Simulation summary

InGaZnO4 in a low-density amorphous state at 5.24 g/cm³, Ga atom (bonded to 4 O; 2.67 Å from the defect) at interstitial H (charge -1; as a hydroxyl; nearest metals Ga at 2.3 Å, Zn at 2.6 Å, Ga at 2.7 Å, Ga at 3.0 Å and In at 3.6 Å)
functional: HSE06 on r2SCAN geometries
remark: such values missed their lab check; a learned potential made the glass; metals trap two of the electrons, and in HSE06 such forms are almost never as stable as charge +1
quadrupole coupling C_Q of ⁷¹Ga: -26.9 MHz

a-Ga2O3, Ga atom (bonded to 4 O; 3.69 Å from the defect) at an O vacancy holding one H (charge -1; as H on metal; the missing O was bonded to 3 Ga; nearest metals Ga at 1.1 Å, Ga at 1.6 Å, Ga at 2.5 Å, Ga at 3.1 Å and Ga at 3.4 Å)
functional: HSE06 on r2SCAN geometries
remark: such values missed their lab check; a learned potential made the glass; metals trap two of the electrons, and in HSE06 such forms are almost never as stable as charge +1
quadrupole coupling C_Q of ⁷¹Ga: 33.0 MHz